Simulation summary

| compound | case | method | min. Au-C distance (centre to ligand) [Å] | largest Au–C separation between centre and ligand [Å] | C-Au-C2H4 angle [degrees] |
|---|---|---|---|---|---|
| gaseous AuMe(C2H4) | name: (ethylene)(methyl)gold | ωB97X-D3(BJ) | 2.053 | 2.242 | 180 |